DFT results

ordered Ge0.75Si0.25 (#160)
functional: PET-OMAD-S (machine-learned potential)
formation energy: 0.01 eV per atom

InAlS2 (C2/c)
functional: SG4
formation energy: -0.72 eV per atom

ScAs3Te6 (#160)
functional: rVV10
formation energy: -0.29 eV per atom

ordered Cs0.5Rb1.5CuO2 (#38)
functional: HSE
formation energy: -0.95 eV per atom

TiNbAl6 (#123)
functional: HSE
formation energy: -0.47 eV per atom

Y2Ir2Li (#71)
functional: N12
formation energy: -0.54 eV per atom

Pt10PbGe (#2)
functional: r2SCAN+rVV10
remark: doubtful: it includes the strain energy of another functional's geometry
formation energy: -0.08 eV per atom

ordered Sr0.5Ca0.5IrFeGe2 (#21)
functional: PET-OMat-S (machine-learned potential)
formation energy: -0.46 eV per atom

TaRhCo4 (#216)
functional: r²SCAN
formation energy: -0.19 eV per atom

ZrCo5 (#216)
functional: r2SCAN+rVV10
formation energy: -0.13 eV per atom

ordered WSe0.5S0.5Te (#1)
functional: SCAN
remark: doubtful: it includes the strain energy of another functional's geometry
formation energy: -0.32 eV per atom

Zr3CuAl3Ge2 (P-62m)
functional: GGA-PBEsol
formation energy: -0.65 eV per atom